{"formula": "cubic ordered In0.25Al0.75P", "sg": "P-43m", "case": "W_In, alloy with ordered site occupancies", "xc": "G0W0@r2SCAN + r2SCAN relaxation energies", "remark": "spin-orbit coupling matters here, and is left out; less sure for a partly filled d or f shell; the host's gap may be too narrow; not converged with the cell's size; not checked against measurements", "ε(0/1−) − Ev [eV]": 2.38}
{"formula": "initially bare 4H-SiC(11-20) after adsorption of 14.9 O per nm²", "case": "removal of one surface atom as SiO(g), 1.07 nm^2 surface supercell", "xc": "RPBE//r2SCAN+rVV10", "remark": "not checked against measurements; a lower structure may exist; a rebuilt layer, which a real surface needn't reach; an upper bound", "energy cost of removal at the easiest site found, with any ligands abstracted from the surface [eV]": 5.51}
{"formula": "the reaction Ti(CH3)Cl3* + SiH3* → Ti(CH3)Cl2* + SiH3Cl* on Si/Ti-terminated Ti5Si3(0001)", "xc": "RPBE//rev-vdW-DF2", "remark": "this method puts whole depositions too far uphill; the program warned about an electronic state", "reaction energy for separately adsorbed reactants and products [eV]": -0.30}
{"formula": "clean Rh(111) surface", "case": "surface Rh atom (bonded to 9 Rh, and to C of the adsorbate; 0.1 Å above the adsorbate-free surface's top heavy atom; one of 2 alike) beside intact adsorbed HfCp(NMe2)3, adsorbed at an areal density of 1.01/nm²", "xc": "RPBE ΔSCF on r2SCAN+rVV10 geometries", "remark": "its lab check passed, but had no case like this; partly dissociated, with a bond stretched by over 18%", "BE(Rh 3d5/2) relative to the Fermi edge with single-line experimental calibration [eV]": 306.81, "ΔEB(Rh 3d5/2) relative to the substrate line [eV]": -0.41}
{"formula": "gaseous Li(MeCp)", "case": "name: (methylcyclopentadienyl)lithium", "xc": "binary-encounter-Bethe (BEB) theory on G0W0 levels//ωB97X-D3(BJ)", "remark": "this method missed its lab check", "maximum total EI cross section [Å²]": 17.8}
{"formula": "hexagonal Pd2Si", "sg": "P-62m", "case": "Zr impurity, Δμi ≤ 0 and vacancy E_f ≥ 0 as the only bounds on the rich limits, no limits from other compounds", "xc": "RPBE on r2SCAN geometries", "remark": "the same calculation in r2SCAN missed its lab check; this route is in doubt", "Pd-rich equilibrium activation enthalpy of diffusion via V_Pd, with its most stable site as the zero of energy [eV]": 3.87, "Si-rich equilibrium activation enthalpy of diffusion via V_Pd, with its most stable site as the zero of energy [eV]": 1.64}
{"formula": "Si diffusion along the Σ13 (31-40)[0001] symmetric tilt grain boundary in hcp Ru", "xc": "DFT (PBEsol)", "remark": "the same calculation in r2SCAN missed its lab check", "migration barrier of the Si_Ru–V_Ru complex in the [0001] direction [eV]": 1.63, "migration barrier of the Si_Ru–V_Ru complex in the [5-720] direction [eV]": 2.58, "energy barrier for Si interstitial or interstitialcy migration along [0001] [eV]": 1.74, "energy barrier for Si interstitial or interstitialcy migration along [5-720] [eV]": 2.25}
{"formula": "the reaction MoF5* + H* → MoF4* + HF* on Si-terminated tetragonal MoSi2(112) precovered with 7.3 H per nm²", "case": "1.24 nm² cell", "xc": "harmonic transition-state theory on rev-vdW-DF2", "remark": "this method missed its lab check on clean surfaces' barriers; the surface itself rearranges; the layer rearranges into a higher form than its reference, and a lower one may exist; the path may rise further; only an estimate, as no saddle converged; may be too fast, as any rise to the separated fragments isn't counted; further bonds break past the saddle", "common logarithm of the rate constant of the forward reaction in s⁻¹ per site, at 200 °C and unit coverages": -5.5, "common logarithm of the rate constant of the forward reaction in s⁻¹ per site, at 300 °C and unit coverages": -2.2, "common logarithm of the rate constant of the forward reaction in s⁻¹ per site, at 400 °C and unit coverages": 0.2}
{"formula": "polar orthorhombic (Pca21) ZrO2 with Ge on 3.12% of the cation sites and Ce on 3.12% of the cation sites", "case": "stress-free, one quasi-random Zr30GeCeO64 cell, uniform polarization reversal with the polar and spacer layers swapping roles", "xc": "HSE06 on r2SCAN+rVV10 geometries", "calculated energy band gap (at the transition state) [eV]": 4.13}
{"formula": "bare Cu(100)", "case": "ordered monolayer of C6H6O (R-OH → RO* + ½ H2, R = phenyl)", "xc": "r2SCAN+rVV10 on rev-vdW-DF2 geometries", "remark": "not checked against measurements; a small difference, which magnifies errors", "differential reaction energy per molecule from 3.94 to 4.51 molecules/nm² (negative = favorable) [eV]": -0.3, "differential reaction energy per molecule from 4.51 to 5.26 molecules/nm² (negative = favorable) [eV]": -0.6}
{"formula": "hydroxylated anatase TiO2 (001) facet with 4.7 singly coordinated OH groups per nm²", "case": "surface Ti atom (bonded to 5 O, and to F of the adsorbate; 1.6 Å below the adsorbate-free surface's top heavy atom) beside reacted HF (split into F (on Ti) and H (on O)), adsorbed at an areal density of 0.78/nm²", "xc": "r2SCAN ΔSCF on r2SCAN+rVV10 geometries", "remark": "its lab check passed, but had no case like this; the real surface's full reconstruction is left out; other products may be lower; less sure for a transition metal in a compound", "ΔEB(Ti 2p3/2) relative to the substrate line [eV]": 0.27, "initial-state contribution to the Ti 2p3/2 core-level shift relative to the substrate peak [eV]": 0.11, "final-state contribution to the Ti 2p3/2 core-level shift relative to the substrate peak [eV]": 0.16}
{"formula": "the gas-phase protolysis RhCl3 + HN(CH3)2 → Rh(N(CH3)2)Cl2 + HCl", "xc": "CCSD(T)//ωB97X-D3(BJ)", "remark": "the same calculation in ωB97M-V missed its lab check on activation energies; the saddle lies below the separated products; a ground state's spin is unsure; its basis overbinds saddles with such heavy atoms, so the barrier is probably too low", "ΔH‡(298 K) relative to separated reactants on the triplet surface [kJ mol⁻¹]": -25.5}
{"formula": "amorphous In-Zn oxide (In:Zn = 2:1)", "case": "O atom (bonded to 3 In and 1 Zn; 2.96 Å from the defect) at interstitial H (charge -1; as H on metal; nearest metals In at 1.7 Å, Zn at 1.8 Å, In at 2.1 Å, In at 3.3 Å and In at 3.4 Å)", "xc": "HSE06 on r2SCAN geometries", "remark": "such values missed their lab check; a learned potential made the glass; usually not the lowest form at this charge", "C_Q (e²qQ/h) of ¹⁷O [MHz]": -1.13}
{"formula": "ZnF2(110) with one added ZnF2 unit", "case": "reaction Zn* + 2 F* + HCOOH(g) → ZnF(HCOO)(g) + HF(g) at the added Zn atom (originally bonded to 5 F), 1.65 nm^2 surface supercell", "xc": "ωB97M-V//r2SCAN+rVV10", "remark": "r2SCAN+rVV10 missed its lab check on which materials etch", "overall ΔE per removed atom [eV]": 2.22}
{"formula": "amorphous In-Zn oxide (In:Zn = 1:2)", "case": "O atom (neighbours Zn at 2.03 Å (which has 5 O), In at 2.09 Å (3 O), In at 2.11 Å (5 O), Zn at 2.14 Å (4 O); 2.93 Å from the defect) at an O vacancy (charge 0; the missing O was bonded to 3 In and 1 Zn; nearest metals In at 1.2 Å, Zn at 2.1 Å, In at 2.3 Å, In at 3.1 Å and In at 3.2 Å), 1 eV broadening, energy scale calibrated to ZnO's measured peak", "xc": "r2SCAN with a full core hole", "remark": "such values missed their lab check; a learned potential made the glass; the structure isn't a minimum in HSE06", "O K-edge absorption onset at a cross section of 0.25 Mb [eV]": 531.34, "centroid energy of the O K-edge absorption spectrum between 528 and 548 eV [eV]": 538.61, "energy of the 1st of 2 peaks in the oxygen K-edge X-ray absorption spectrum [eV]": 535.7, "O K-edge absorption peak energy (2nd of 2 peaks) [eV]": 545.0}
{"formula": "an antiparallel bilayer of CdI2-type PbBr2 in AbC AcB stacking", "case": "sites lettered from the bottom, anions in capitals", "xc": "HSE06-D3(BJ) on r2SCAN+rVV10 geometries", "remark": "not checked against measurements", "electrostatic potential of the top vacuum region relative to the bottom one [mV]": -34.3}